compound & case & theory & remark & result \\
\hline
gaseous Ti(NMe2)4(OH2) & - & PBE0-D3(BJ) & - & shortest Ti-N distance (centre to ligand) 1.882 Å; longest Ti-N distance (centre to ligand) 1.936 Å; Ti-O distance (centre to ligand) 3.674 Å; intrinsic atomic orbital charge on the central Ti 1.32 e; Bader charge on the central Ti 2.12 e \\
gaseous Ti(NMe2)3(NiPr2) & - & PBE0-D3(BJ) & - & shortest Ti-N distance (centre to ligand) 1.904 Å; longest Ti-N distance (centre to ligand) 1.913 Å; intrinsic atomic orbital charge on the central Ti 1.31 e; Bader charge on the central Ti 2.12 e \\
gaseous Ti(NH2)(NMe2) & name: amido(dimethylamido)titanium & ωB97X-D3(BJ) & a structure keeps a stray imaginary mode & shortest Ti-N distance (center to ligand) 1.898 Å; longest Ti-N distance (center to ligand) 1.931 Å; N-Ti-N angle 132 degrees \\
gaseous Ti(NMe2)4(PH3) & - & PBE0-D3(BJ) & - & shortest Ti-N distance (centre to ligand) 1.888 Å; longest Ti-N distance (centre to ligand) 1.916 Å; Ti-P distance (centre to ligand) 3.994 Å; intrinsic atomic orbital charge on the central Ti 1.32 e; Bader charge on the central Ti 2.12 e \\